Formula	Symmetry	Case	Theory	Result
zirconium titanium vanadium nitride (Zr₂Ti₂VN₅)	I4mm, no. 107	(110)-oriented surface, 8.7 Å film	GGA-PBEsol	work function φ 2.61 eV
aluminum antimonide (AlSb)	Pa3̄, no. 205	mercury atom occupying an aluminum lattice site, 1 in 16	r²SCAN	substitution energy 0.75 eV
intermetallic Sr₃Au₄Cu₂(110)	C2/m, no. 12	8.3 Å film	HSE12s	N(E) within ~0.2 eV of EF 0.360 states/eV per atom
intermetallic Ru₃PtAl₄	R3̄m, no. 166	neutral aluminum-on-ruthenium antisite defect (8-fold site), 32-atom cell, from the pure elements	GGA-PBEsol	E_form 0.70 eV